First-principles data

Calculations on In on Si's site next to Zn on Si's site in diamond cubic Si (space group Fd-3m) (charge 0, spin 1/2, about Cs symmetry, nucleus: Si with 3 Si at 2.32 to 2.36 Å and 1 In at 2.54 Å, 4.56 Å from the atom with the most spin, mean of 2 alike) with r²SCAN on HSE06 geometries (remark: the cell is far too small for this state; the isotropic part lacks core polarization) yield an isotropic ²⁹Si hyperfine coupling a of -9.48 MHz and an axial ²⁹Si hyperfine coupling b (A∥ = a + 2b) of -5.66 MHz.